First-principles data

PET-OMAD-S (machine-learned potential) run on orthorhombic HgZnSeTe [Pmm2] finished: lowest q = 0 optical phonon frequency ν_opt (minus sign if imaginary) = 29.66 1/cm
PBE run on tetragonal Cu2InGaS4 [I-4] finished: volume per atom = 20.9 Å^3/atom
rSCAN run on rhombohedral ZrMoN2 [R-3m], at a pressure of 10 GPa finished: DOS within ~0.2 eV of EF = 0.481 states/eV per atom, Fermi velocity averaged over the Fermi surface = 5.103 10⁵ m/s
LDA run on cubic GeHfO4 [F-43m] finished: calculated band-gap energy = 4.54 eV
PBEsol run on orthorhombic BaSrZr2O6 [Amm2], -1.5% isotropic strain within the (100) plane finished: maximum first-shell bond length around oxygen = 2.118 Å, strain perpendicular to the (100) plane = 0.761 %
SevenNet-0 (machine-learned potential) run on Fe2PtCo [Cmmm] finished: Hill shear modulus = 61.66 GPa, isotropic Young's modulus in the Voigt–Reuss–Hill (VRH) scheme = 151.1 GPa, Voigt-Reuss-Hill Poisson ratio ν_VRH = 0.225, polycrystalline P-wave velocity = 3.786 km/s, S-wave velocity of the polycrystalline material = 2.255 km/s, Debye temperature from elastic constants = 320.1 K
WC run on PdSe2, freestanding sheet finished: electron affinity (EA) = 4.01 eV
PBEsol run on 15R-SiC finished: directionally averaged hole effective mass (harmonic mean) = 0.615 m₀ [experiment: SiC (alpha, wurtzite, P63mc): hole mass 1 m_e (300 K)]
r2SCAN run on monoclinic SnGe3Te4 [Cm], -0.5% isotropic strain within the (001) plane (remark: doubtful) finished: average electron effective mass = 0.20 m₀
PBE run on RhCuAl2 [P4/mmm] finished: K0 = 149 GPa
PET-OMAD-S (machine-learned potential) run on rhombohedral Y6ScAlN8 [R-3m] finished: K0 = 174 GPa
MACE-MPA-0 (machine-learned potential) run on ScInO2Se [P2/m] finished: ΔHf = -1.83 eV/atom
PBEsol run on Ba2MgTe3 [P-6] finished: average electron effective mass = 0.41 m₀
PBE+U run on Ag2FeAlF7 [Imma] finished: magnetization M = 0.00 μB per atom
PBEsol run on orthorhombic Si2CGe [Pmn2_1], +1.5% isotropic strain within the (001) plane finished: volume per atom = 15.1 Å^3/atom
GFN1-xTB (tight binding) run on trigonal Ti5NbC3N3 [P3m1], uniaxially strained by -1% along [1-100] finished: strain energy = 1.021 meV atom⁻¹, uniaxial normal stress (compression negative) = -3.553 GPa
PBEsol run on Nb2SeTe3, freestanding sheet finished: ΔHf = -0.52 eV/atom
LDA run on CrVS4 [P-6m2], +2.25% shear strain between [11-20] and [0001] finished: DOS within ~0.2 eV of EF = 0.506 states/eV per atom, largest local spin magnetic moment μ_spin = 0.000 μ_B
MACE-MPA-0 (machine-learned potential) run on Li4NbCo3O8 [R-3m] finished: volume per atom = 9.6 Å^3/atom
SevenNet-l3i5 (machine-learned potential) run on rhombohedral TaVCN [R3m] finished: volume per atom = 10.1 Å^3/atom
PBEsol run on orthorhombic Cd2ZnSe3 [Imm2] finished: Debye temperature from elastic constants = 207.0 K
r2SCAN+D3(BJ) run on SmAuSn [P63mc] finished: D(EF) = 2.290 states/eV per atom, spin polarization ratio near the Fermi energy = 79.35 %, largest local spin magnetic moment μ_spin = 5.234 μ_B
SevenNet-l3i5 (machine-learned potential) run on tetragonal Hf2Au [I4/mmm] finished: lowest q = 0 optical phonon frequency ν_opt (minus sign if imaginary) = 73.69 1/cm
SevenNet-l3i5 (machine-learned potential) run on Rb2RuHgF6 [Fm-3m] finished: volume per atom = 22.4 Å^3/atom